{"formula": "monoclinic HfO2", "sg": "P21/c", "case": "In on Hf's site, charge 0, spin 1/2, about C1 symmetry, nucleus: O with 2 Hf at 2.03 to 2.08 Å and 1 In at 2.09 Å, 2.72 Å from the atom with the most spin", "xc": "r²SCAN on HSE06 geometries", "remark": "a lower, rearranged state exists; in a test radical the isotropic part was over 25% off the all-electron value", "isotropic ¹⁷O hyperfine coupling a [MHz]": -7.03, "axial ¹⁷O hyperfine coupling b (A∥ = a + 2b) [MHz]": -5.71}